First-principles data

| formula | space group | theory | result |
|---|---|---|---|
| hexagonal Y3Ni11Ge4 | P6_3/mmc | DFT (r2SCAN) | average partial charge on yttrium by Bader partitioning 1.62 e; average partial charge on nickel by Bader partitioning -0.32 e; average partial charge on germanium by Bader partitioning -0.32 e |
| monoclinic Tl2Hg3Br8 | C2/m | r2SCAN+rVV10 | average partial charge on thallium by Bader partitioning 0.72 e; average partial charge on mercury by Bader partitioning 0.71 e; average partial charge on bromine by Bader partitioning -0.45 e |
| triclinic TlAg2MoBr8 | P-1 | r2SCAN+U+rVV10 | average partial charge on thallium by Bader partitioning 1.12 e; average partial charge on silver by Bader partitioning 0.53 e; average partial charge on molybdenum by Bader partitioning 1.55 e; average partial charge on bromine by Bader partitioning -0.47 e |
| tetragonal Sr2Pt3AgIn4 | P-4m2 | DFT (r2SCAN) | average partial charge on strontium by Bader partitioning 1.46 e; average partial charge on platinum by Bader partitioning -1.38 e; average partial charge on silver by Bader partitioning -0.46 e; average partial charge on indium by Bader partitioning 0.42 e |